Calculated properties

Compound, Symmetry, Method, Average DOS within approximately ±0.4 eV of the Fermi level [states/eV per atom]
monoclinic Hf3TiMo2C4N2, C2, r2SCAN meta-GGA, 0.335